Calculated properties

[r²SCAN] low-density amorphous structure of InGaZnO₄ at 5.24 grams per cubic centimetre, Ga atom (with a share of the trapped electrons; neighbours O at 1.84, 1.86 and 2.02 Å; nearest metal In at 2.64 Å; 1.48 Å from the defect) at an O vacancy (charge 0; the missing O was bonded to 1 In, 1 Ga and 2 Zn; nearest metals Ga at 1.5 Å, In at 1.9 Å, Zn at 2.4 Å, Zn at 2.5 Å and Zn at 3.6 Å) (remark: a learned potential made the glass): additional s electron count in the atom's sphere compared with its defect-free value = 0.07